Calculated properties

| formula | space group | method | remark | result |
|---|---|---|---|---|
| LaAc3Fe2Ga2O12 | R32 | r²SCAN | - | maximum local magnetic moment 3.83 μ_B; magnetization 0.00 T; FM stabilisation energy against the most favourable competing order -187 meV per magnetic atom |
| TiNb12Se25 | R3m | r2SCAN+rVV10 | the magnetic order is undecided | maximum local magnetic moment 0.53 μ_B; magnetization 0.05 T; magnitude of the spin polarisation P at the Fermi energy 16 %; FM stabilisation energy against the most favourable competing order -2 meV per magnetic atom |
| La16Ti15ReGe16 | I-42m, tetragonal | r²SCAN | the magnetic order is undecided | maximum local magnetic moment 1.11 μ_B; magnetization 0.00 T; magnitude of the spin polarisation P at the Fermi energy 0.00 %; FM stabilisation energy against the most favourable competing order -53 meV per magnetic atom |
| C15b ZrNi5 | - | r²SCAN | - | maximum local magnetic moment 0.70 μ_B; magnetization 0.25 T; magnitude of the spin polarisation P at the Fermi energy 61 %; FM stabilisation energy against the most favourable competing order 66 meV per magnetic atom |
| NiCoTaTe2 | Pnma, orthorhombic | r2SCAN+rVV10 | - | maximum local magnetic moment 1.01 μ_B; magnetization 0.00 T; magnitude of the spin polarisation P at the Fermi energy 0.00 %; FM stabilisation energy against the most favourable competing order -42 meV per magnetic atom |
| TiV4MoO9 | P321, trigonal | HSE | - | maximum local magnetic moment 1.80 μ_B; magnetization 0.30 T; FM stabilisation energy against the most favourable competing order -112 meV per magnetic atom |
| Ba4W3O12 | R-3m, rhombohedral | r²SCAN | - | maximum local magnetic moment 0.50 μ_B; magnetization 0.00 T; magnitude of the spin polarisation P at the Fermi energy 0.00 %; FM stabilisation energy against the most favourable competing order -15 meV per magnetic atom |
| CsFeGe2O6 | I41/a, tetragonal | r2SCAN+U | - | maximum local magnetic moment 3.80 μ_B; magnetization 0.00 T; FM stabilisation energy against the most favourable competing order -4 meV per magnetic atom |
| GdBi17Te17Se18S | Cm, monoclinic | r2SCAN+rVV10 | the magnetic order is undecided | maximum local magnetic moment 7.01 μ_B; magnetization 0.05 T; FM stabilisation energy against the most favourable competing order 0.0 meV per magnetic atom |
| NiTi2Mo14S31 | P1, triclinic | r²SCAN | the magnetic order is undecided | maximum local magnetic moment 0.46 μ_B; magnetization 0.00 T; magnitude of the spin polarisation P at the Fermi energy 45 %; FM stabilisation energy against the most favourable competing order 0.0 meV per magnetic atom |
| Co2Mn4O11 | P-1 | r²SCAN | - | maximum local magnetic moment 2.41 μ_B; magnetization 0.00 T; FM stabilisation energy against the most favourable competing order -46 meV per magnetic atom |
| GdZn15GaGe15As24P8 | P1, triclinic | r²SCAN | the magnetic order is undecided | maximum local magnetic moment 6.98 μ_B; magnetization 0.06 T; FM stabilisation energy against the most favourable competing order 0.0 meV per magnetic atom |
| CoNi2B | Pnma, orthorhombic | r²SCAN | - | maximum local magnetic moment 1.51 μ_B; magnetization 0.61 T; magnitude of the spin polarisation P at the Fermi energy 38 %; FM stabilisation energy against the most favourable competing order 14 meV per magnetic atom |
| Cd31MoTe24Se8 | Cmm2, orthorhombic | r2SCAN+rVV10 | the magnetic order is undecided | maximum local magnetic moment 2.58 μ_B; magnetization 0.02 T; FM stabilisation energy against the most favourable competing order 0.0 meV per magnetic atom |
| GdIn17As6Se36 | P1, triclinic | r2SCAN+rVV10 | the magnetic order is undecided | maximum local magnetic moment 6.98 μ_B |
| SrRuO3(O2) | P-1 | r2SCAN+U | - | maximum local magnetic moment 1.58 μ_B; magnetization 0.00 T; FM stabilisation energy against the most favourable competing order -106 meV per magnetic atom |